Simulation summary

Mg$_2$Zn$_5$O$_7$ (Immm), $\mathrm{Cu_{Zn}}$ (site 2 of 3), Cu doping level: 10% by DFT-r2SCAN → a 3.021 Å, b-axis length 4.220 Å, lattice constant c 21.10 Å, mean dopant–neighbour distance over the 6 closest atoms 2.135 Å, ΔV/V (per-atom volumes) 0.046 %
Rb$_2$KTlBr$_4$ (P2/m) by DFT-r2SCAN → a 8.299 Å, b-axis length 4.798 Å, lattice constant c 8.324 Å
Ru$_7$B$_3$ (P6$_3$mc) by DFT-r2SCAN → a 7.461 Å, lattice constant c 4.703 Å; vs observed: a = 7.465, c = 4.715 Å (D10_2 (Fe3Th7 type))
Sb4Te3 (R-3m) by DFT-r2SCAN → a 4.316 Å, lattice constant c 43.40 Å, volumetric mass density 6.190 g/cm³, average nearest-neighbor distance ⟨d$_{NN}$⟩ 3.009 Å, minimum interatomic distance 2.922 Å; vs observed: a = 4.26, c = 41.55 Å (laitakarite type)
LaRhSn2 (R-3m), Co substituting for Rh, 1 in 8 by DFT-r2SCAN → a 4.480 Å, lattice constant c 16.90 Å, mean dopant–neighbour distance over the 6 closest atoms 2.671 Å, ΔV/V (per-atom volumes) -0.445 %
K$_2$CaSnO$_4$ (P2/m) by DFT-r2SCAN → a 5.837 Å, b-axis length 3.334 Å, lattice constant c 6.427 Å
Ba$_3$CaAu (R$\bar{3}$m), $\mathrm{La_{Ca}}$, on 1 of 7 sublattice sites by DFT-r2SCAN → a 9.112 Å, lattice constant c 11.19 Å, mean dopant–neighbour distance over the 12 closest atoms 4.521 Å, ΔV/V (per-atom volumes) -0.456 %
PtNiPb$_2$O$_6$ (R3) by DFT-r2SCAN (remark: not the ground state) → a 5.566 Å, lattice constant c 13.92 Å
ordered Cd$_{0.8}$Hg$_{0.2}$S$_{0.8}$Se$_{0.2}$ (P1) by DFT-r2SCAN → a 4.200 Å, b-axis length 5.931 Å, lattice constant c 11.11 Å
K$_2$LaO$_6$I (Fm$\bar{3}$m), $\mathrm{N_{O}}$, N doping level: 16.7% by DFT-r2SCAN → a 8.567 Å, d$_{avg}$ (doped site to nearest atom) 1.945 Å, ΔV/V (per-atom volumes) 2.562 %
CoAlSi (F$\bar{4}$3m), $\mathrm{Ga_{Co}}$, on 1 of 8 sublattice sites by DFT-r2SCAN → a 5.505 Å, mean dopant–neighbour distance over the 8 closest atoms 2.546 Å, ΔV/V (per-atom volumes) 2.856 %
H8CdCuO4Cl4 (P-1) by DFT-PBEsol → a 3.985 Å, b-axis length 6.979 Å, lattice constant c 8.427 Å
full-Heusler Co$_2$MnGa, vanadium incorporated on the cobalt sublattice, on 1 of 16 sublattice sites by DFT-r2SCAN (remark: doubtful) → a 5.707 Å, mean dopant–neighbour distance over the 8 closest atoms 2.526 Å, ΔV/V (per-atom volumes) 1.581 %
W$_2$SiN (P2) by DFT-r2SCAN → a 2.773 Å, b-axis length 6.178 Å, lattice constant c 2.999 Å, volumetric mass density 13.25 g/cm³, average nearest-neighbor distance ⟨d$_{NN}$⟩ 2.268 Å, average distance between N and its 6 nearest neighbours 2.171 Å
K$_3$CaHP$_2$O$_8$ (C2/m) by DFT-r2SCAN → a 9.880 Å, b-axis length 5.725 Å, lattice constant c 7.398 Å
MnAu2Al (P4/mmm), Re substituting for Mn, 1 in 8 by DFT-r2SCAN (remark: not the ground state; doubtful) → a 4.267 Å, lattice constant c 3.563 Å, mean dopant–neighbour distance over the 12 closest atoms 2.844 Å, ΔV/V (per-atom volumes) -0.121 %
TaMnIr$_2$ (P4/mmm), $\mathrm{Au_{Ir}}$, on 1 of 16 sublattice sites by DFT-r2SCAN → a 4.037 Å, lattice constant c 3.673 Å, mean dopant–neighbour distance over the 12 closest atoms 2.801 Å, ΔV/V (per-atom volumes) 0.365 %
TaW$_4$N$_5$ (Cm) by DFT-r2SCAN → a 4.974 Å, b-axis length 14.36 Å, lattice constant c 2.883 Å
Co$_4$Ag$_5$Cu$_3$ (P3m1), $\mathrm{Fe_{Co}}$ (next to 9 Co and 3 Cu), Fe doping level: 25% by DFT-PBEsol → a 2.677 Å, lattice constant c 26.07 Å, mean dopant–neighbour distance over the 12 closest atoms 2.590 Å, ΔV/V (per-atom volumes) 0.604 %
GaB$_2$P$_3$ (Imm2) by DFT-HSE06 → a 3.380 Å, b-axis length 10.23 Å, lattice constant c 4.892 Å, volumetric mass density 3.619 g/cm³, average nearest-neighbor distance ⟨d$_{NN}$⟩ 2.030 Å, minimum interatomic distance 1.981 Å
ordered Na$_{0.5}$Li$_{0.5}$TaS$_2$ (P$\bar{3}$m1) by DFT-r2SCAN → a 3.370 Å, lattice constant c 13.55 Å
4Hb-TaSe2 (P63/mmc), La substituting for Ta (site 2 of 2), 1 in 12 by rVV10 → a 3.593 Å, lattice constant c 25.31 Å, mean dopant–neighbour distance over the 6 closest atoms 2.944 Å, ΔV/V (per-atom volumes) 4.462 %
Fe$_3$Pt$_2$Ni$_3$ (P4mm), $\mathrm{Cu_{Fe}}$ (next to 6 Fe, 2 Ni and 4 Pt), on 1 of 12 sublattice sites by DFT-PBEsol → a 3.626 Å, lattice constant c 7.338 Å, mean dopant–neighbour distance over the 12 closest atoms 2.595 Å, ΔV/V (per-atom volumes) 0.018 %
A15 Mo3Sn (Pm-3n), Mn substituting for Mo, 1 in 24 by DFT-r2SCAN → a 5.091 Å, mean dopant–neighbour distance over the 14 closest atoms 2.958 Å, ΔV/V (per-atom volumes) -0.141 %
bixbyite In2O3 (Ia-3), Te substituting for In (site 1 of 2), 1 in 16 by DFT-r2SCAN → a 10.22 Å, mean dopant–neighbour distance over the 6 closest atoms 2.197 Å, ΔV/V (per-atom volumes) 1.769 %
La$_3$Pd$_2$NiSn$_3$ (P31m), $\mathrm{Al_{Sn}}$, on 1 of 9 sublattice sites by DFT-r2SCAN → a 7.651 Å, lattice constant c 4.111 Å, mean dopant–neighbour distance over the 12 closest atoms 3.136 Å, ΔV/V (per-atom volumes) -0.946 %
PbCd$_2$Se$_3$ (C2/c) by DFT-r2SCAN → a 7.150 Å, b-axis length 12.47 Å, lattice constant c 7.127 Å
PtNi$_2$CuAl$_2$ (P4mm) by DFT-r2SCAN → a 2.907 Å, lattice constant c 8.740 Å, volumetric mass density 9.664 g/cm³, average nearest-neighbor distance ⟨d$_{NN}$⟩ 2.477 Å, minimum interatomic distance 2.418 Å
MoIr$_2$Rh (Cmcm) by DFT-r2SCAN → a 5.495 Å, b-axis length 9.488 Å, lattice constant c 4.374 Å
WN2 (Fd-3m), As substituting for N, 1 in 16 by DFT-r2SCAN → a 8.637 Å, mean dopant–neighbour distance over the 2 closest atoms 2.306 Å, ΔV/V (per-atom volumes) 4.623 %
BaRh$_2$GeP (I4mm) by DFT-r2SCAN → a 4.014 Å, lattice constant c 12.94 Å, volumetric mass density 7.117 g/cm³, average nearest-neighbor distance ⟨d$_{NN}$⟩ 2.563 Å, minimum interatomic distance 2.312 Å
Zn$_3$S$_2$Te (P6$_3$mc), $\mathrm{Sb_{Te}}$, on 1 of 6 sublattice sites by DFT-r2SCAN → a 3.961 Å, lattice constant c 19.72 Å, mean dopant–neighbour distance over the 4 closest atoms 2.544 Å, ΔV/V (per-atom volumes) -0.390 %